- TiSi2 [Cmcm, orthorhombic], vacancy-assisted antimony migration, Si-site substitution plus Si vacancy, a < c < b cell convention, element-rich limits at the elemental phases or spontaneous vacancy onset, ignoring other compounds: optB86b-vdW on r2SCAN geometries (remark: the same calculation in r2SCAN missed its lab check; diffusion in real samples may be far faster) activation energy of diffusion with equilibrium vacancies, Ti-rich 0.33 eV, activation energy of diffusion with equilibrium vacancies, Si-rich 1.18 eV
- Al3Ru2 [I4/mmm, tetragonal], vacancy-assisted yttrium migration, Al-substitutional, in a pair with V_Al, rich limits at Δμi = 0 or zero vacancy formation energy, whichever is reached first, without other compounds: r2SCAN (remark: this method missed its lab check; an upper bound; diffusion in real samples may be far faster) activation energy of diffusion with equilibrium vacancies, Ru-rich 3.40 eV, activation energy of diffusion with equilibrium vacancies, Al-rich 4.68 eV